Computed values

diamond cubic Si, carbon interstitial, charge +1, spin 1/2, about C2v symmetry, nucleus: Si with 4 Si at 2.35 to 2.36 Å, 7.02 Å from the atom with the most spin, mean of 4 alike by DD-PBE0 on HSE06 geometries (remark: the isotropic part lacks core polarization) -> ²⁹Si a_iso -3.29 MHz, ²⁹Si anisotropic HFCC A_aniso (A∥ = A_iso + 2A_aniso) -0.86 MHz